Computed values

At the optB88-vdW//rev-vdW-DF2 level, SiH$_{3}$Cl* → SiH$_{2}$Cl* + H* on Br-precovered, Si-terminated Mo$_{3}$Si(110) (7.4 Br/nm²) (simulation cell of 1.35 nm² in the surface plane) (remark: not checked against measurements) shows a reaction energy (each species adsorbed separately) of 0.67 eV.

At the PBEsol level, the band of the antisymmetric Mo-N stretch of NH bonded to two Mo and N (mixed with the skeletal bend at NH bonded to two Mo and N; Mo-N stretch of NH2 bonded to Mo and N; one mode per cell) at the reacting site after the step N2H4 → NHNH2* + H* (N2H4 dissociates at a bond to H) on bare Mo(110) surface (lateral cell size 1.1 nm²) (remark: not checked against measurements; the product may have lower forms) shows an infrared intensity (per cell, field normal to the surface) of 0.1 km/mol.

At the HSE06 on r2SCAN geometries level, a-SiOₓ, x = 1.75, with a single Ga interstitial (averaged over the lowest-energy site in each cell) (remark: not checked against measurements; the glass is a bond-switching model; a charge between them is left out, as it didn't stay on the guest) shows a transition level above valence band (+3/+1) of 0.45 eV.

At the ωB97M-V/SMD//B3LYP-D4 level, the aqueous cleavage of the Si-N bond of the silicon oxynitride cluster model Si(OSiH$_{3}$)$_{3}$-NHSiH$_{3}$ by HF$_{2}$⁻ with NH$_{4}$⁺ (3 extra explicit H2O, [preassociated etchant] = 1 M, associative mechanism) (remark: this method missed its lab check) shows a Gibbs energy of the product complex relative to the separated reactants (25 °C) of -28.8 kJ/mol.

According to RPBE on r2SCAN+rVV10 geometries, one Y atom on free-standing monolayer 1T-SnS2 with one S vacancy in the upper face (remark: the same calculation in r2SCAN+rVV10 missed its lab check; a lower state that displaces an atom of the sheet isn't counted) has a binding energy (at its deepest site, against the free atom, positive if bound) of 5.97 eV and an energy relative to an adatom on the pristine sheet (at its deepest site) of -0.74 eV.

According to HSE06, Zn-site W with added H close to the a-HfO$_{2}$/a-InGaZn$_{4}$O$_{7}$ interface (at a depth of 2.7 Å in amorphous InGaZn$_{4}$O$_{7}$ from interface 1) (remark: one site in one model; the glass itself may hold the carrier; includes a wider rearrangement of the stack; an unsure charge correction; its depth differs with its charge; not checked against measurements) has a transition level above valence band of amorphous InGaZn4O7 (+5/+4) of 2.44 eV.

At the r2SCAN level, In-substituted α-Ga$_{2}$O$_{3}$ (R-3c) ([In] = 1.3×10²¹ cm⁻³, 3.12% of Ga sites) (periodic dopants in the neutral charge state, lattice vectors of the r2SCAN-relaxed undoped host, spin-orbit effects omitted) (remark: not checked against measurements) shows a shift of the valence band edge on doping (aligned at the host's cores) of -0.002 eV, a spectral weight kept by the valence band edge of 98 %, a share of the valence band edge on In of 1.9 %, a shift of the conduction band edge on doping (aligned at the host's cores) of 0.007 eV, a spectral weight kept by the conduction band edge of 100 % and a share of the conduction band edge on In of 2.9 %.

At the r2SCAN on HSE06 geometries level, O-site N complexed with Zr-site Ga in monoclinic ZrO$_{2}$ [P2$_{1}$/c, no. 14] (charge +3, spin 1/2, on the O site with 3 Zr at a mean 2.09 Å, about C1 symmetry, nucleus: Zr with 7 O at 2.03 to 2.43 Å, 3.44 Å from the atom with the most spin) shows a quadrupole coupling eQVzz/h of ⁹¹Zr of -43.5 MHz and a net spin on the atom (in its Voronoi cell) of 0.005 electrons.

According to PBEsol at r2SCAN's lattice, a native N interstitial complexed with a native N interstitial in AlN (q = -1, point group C1) (remark: the defect has a further local mode, which wasn't calculated) has a bond length N-N (the shortest at the defect) of 1.334 Å.

According to binary-encounter-Bethe (BEB) theory on G0W0 levels//ωB97X-D3(BJ), gaseous NEt2 (name: diethylaminyl radical) (remark: this method missed its lab check) has a peak total electron-impact ionization cross section of 14.0 Å².

According to RPBE//r2SCAN+rVV10, the reaction O-WCl4* + ZnEt2 → O-WEtCl3* + ZnEtCl (ligand swap with a co-reactant; following O-H* + WCl5 → O-WCl4* + HCl; the grafted W is bonded to one O and one OH of the surface) on SiO$_{2}$(101) surface (α-cristobalite) bearing 4.9 OH/nm² as single silanols (1.63 nm² slab cell) (remark: not checked against measurements) has an activation barrier (from the adsorbed state) of 0.13 eV, a transition-state energy (relative to the separated reactants) of 0.59 eV, a reverse barrier (from the adsorbed products) of 0.84 eV and an overall barrier (largest rise from any state to a later one, desorption included) of 0.59 eV.

According to ωB97M-V//ωB97X-D3(BJ), the exchange reaction RuCl2(CO)3(g) + Al(CH3)3(g) → Ru(CH3)Cl(CO)3(g) + Al(CH3)2Cl(g) (remark: not checked against measurements) has a reaction enthalpy at 298 K of -89.2 kJ/mol, a Gibbs energy of reaction at 100 °C and 1 bar of -91.3 kJ/mol, a Gibbs energy of reaction at 200 °C and 1 bar of -92.1 kJ/mol, a Gibbs energy of reaction at 300 °C and 1 bar of -92.9 kJ/mol and a Gibbs energy of reaction at 400 °C and 1 bar of -93.7 kJ/mol.

At the level of a mean-field microkinetic model on optB88-vdW//rev-vdW-DF2 (worse than guessing on published processes), deposition of iridium on Ir(211) by thermal ALD cycles of Ir(CF3COCHCOCF3)(CO)$_{2}$/Si$_{2}$H$_{6}$ (doses: 10 Pa for 2 s then 100 Pa for 10 s, with 5 s purges, hfac: hexafluoroacetylacetonate) (remark: this model missed its lab check; every site acts as a step edge in the model; the precursor already loosens a ligand as it lands; the model has no sink for the precursor's carbon, so any that stays limits growth; no growth of Ir, with solid SiC favoured; that may be false, as this functional puts deposition too far uphill) shows a net Ir growth per cycle (100 °C) of 0.00 atoms/nm² and a net Ir growth per cycle (400 °C) of 0.00 atoms/nm².

According to r2SCAN, Rh migration by the vacancy mechanism in Ti2AlC [P63/mmc] (on Al's site, paired with a vacancy of Al) has a magnetic moment of Rh (at the transition state) of 0.02 μB, a relaxation volume (at the transition state) of -1.7 Å³, a shortest Rh-Al distance (at the transition state) of 2.56 Å and a shortest Rh-Ti distance (at the transition state) of 2.71 Å.

According to ωB97M-V/C-PCM//B3LYP-D4, the aluminum silicate wet-etch step in which aqueous HF$_{2}$⁻ cleaves the Al–O bond of the model cluster [Al(OH)$_{3}$-OSi(OH)$_{3}$]⁻ (3 additional explicit H₂O, etchant at 1 mol L⁻¹, path starting with binding of the new group at the metal center) (remark: this method missed its lab check; continuum solvation is poor at so high a charge; includes the metal's uptake of water; the metal may hold too few waters; forms with a further bridge, which can be much lower, were left out) has a Gibbs energy of the first transition state relative to the separated reactants (Al-F forms and H transfer, 25 °C) of 27.1 kJ/mol and a Gibbs energy of the second transition state relative to the separated reactants (Al-F forms, 25 °C) of -7.3 kJ/mol.

At the harmonic transition-state theory on r2SCAN+rVV10//rev-vdW-DF2 level, the reaction CuI* + H* → Cu* + HI* on Al-terminated θ-CuAl2(001) precovered with 19.2 H per nm² (simulation cell of 1.46 nm² in the surface plane) (remark: the same calculation in rev-vdW-DF2 missed its lab check on clean surfaces' barriers; the surface itself rearranges; the layer rearranges into a higher form than its reference, and a lower one may exist; the path's real top is probably higher; only an estimate, as no saddle converged) shows a log10 of the backward rate constant in s⁻¹ (300 °C, per site at unit coverages) of 6.1.

According to r2SCAN+rVV10, a rearranged model of OH-containing a-Ta$_{2}$O$_{5}$ with HCl adsorbed at an areal density of 0.8 nm⁻² (lateral cell area of 1.27 nm²) (remark: from a provisional projection; one patch of a glass that a learned potential made; the starting surface has a lower form) has a mean Cl-Ta ICOHP (added Cl bonded to 1 Ta) of -3.68 eV and a mean Cl-Ta bond order ICOBI (added Cl bonded to 1 Ta) of 0.60.

According to RPBE-D3(0) on r2SCAN+rVV10 geometries, a single Cl atom on a freestanding 1H-WS$_{2}$ monolayer with one S vacancy in the top surface (remark: barely checked against measurements) has a binding energy (at its deepest site, against the free atom, positive if bound) of 2.51 eV, an energy relative to ½ Cl2 (at its deepest site) of -1.21 eV and an energy relative to an adatom on the pristine sheet (at its deepest site) of -1.66 eV.

According to ωB97X-D3(BJ), the formation of Re(N(CH$_{3}$)$_{2}$)F$_{5}$ and SiH$_{3}$F from ReF$_{6}$ and SiH$_{3}$N(CH$_{3}$)$_{2}$ by gas-phase ligand exchange has a reaction entropy at 298 K and 1 bar of -3.2 J/(mol K) and a zero-point contribution to the reaction enthalpy of 2.4 kJ/mol.

At the PBEsol level, Hf$_{0.5}$Zr$_{0.5}$O$_{2}$ (polar orthorhombic, No. 29) doped with Sr and Ta on 6.25% and 12.5% of the cation sites respectively (fully relaxed, one Hf$_{13}$Zr$_{13}$Ta$_{4}$Sr$_{2}$O$_{64}$ special quasirandom structure (SQS), single-domain, x_1 along the long axis and x_3 along P, with P referenced to fluorite) (remark: not checked against measurements) shows a piezoelectric constant e33 of -1.12 C/m², a piezoelectric constant e31 of -1.84 C/m², a piezoelectric constant e32 of -1.80 C/m², a piezoelectric constant e15 of -0.14 C/m² and a piezoelectric constant e24 of 0.97 C/m².

According to rev-vdW-DF2, an ordered monolayer of the thiol C10H5F17S (R-SH → RS* + ½ H2, R = 1H,1H,2H,2H-perfluorodecyl) on clean (100) facet of TiC (remark: this kind of calculation missed its lab check) has a packing density with the lowest energy per molecule (out of 2.68, 3.06 and 3.57) of 2.68 molecules/nm².

According to HSE06 on r2SCAN geometries, an O atom (bonded to 1 In, 1 Ga and 1 Zn; 3.41 Å from the defect) at interstitial H (charge -1; as a hydroxyl; nearest metals Zn at 2.4 Å, Ga at 2.5 Å, In at 2.6 Å, Zn at 2.7 Å and Zn at 2.7 Å) in amorphous indium gallium zinc oxide with an atomic ratio of In:Ga:Zn = 1:4:1 (remark: such values missed their lab check; a learned potential made the glass; it may ionize in a larger cell; metals trap two of the electrons, and in HSE06 such forms are almost never as stable as charge +1) has a quadrupole coupling C_Q of ¹⁷O of 5.01 MHz.

According to r2SCAN, BAs [F-43m] (in shear on (001) along [100], other stresses relaxed) has a strain normal to the plane (at 21% shear strain) of 3.3 %, a strain normal to the plane (at 24.5% shear strain) of 4.0 %, a strain normal to the plane (at 28% shear strain) of 4.9 %, a strain normal to the plane (at 31.5% shear strain) of 5.6 %, a strain normal to the plane (at 35% shear strain) of 6.5 % and a strain normal to the plane (at 37.2% shear strain) of 6.7 %.

According to ωB97M-V/SMD//B3LYP-D4, the first transition state in the aqueous cleavage of the Si-O bond of Si(OH)3-OSi(CH3)3 (a cluster model of a silylated oxide or low-k film) by water (helped by H3PO4) (3 further explicit waters, etchant at 1 mol/L, associative path; at this point: Si-O forms and H transfer) has a Si-O Wiberg bond order (bond to the leaving group) of 0.69, an intrinsic atomic orbital charge on the central Si of 1.89 e, an intrinsic atomic orbital charge on the leaving O of -0.98 e and a Si-O Wiberg bond order (forming bond) of 0.21.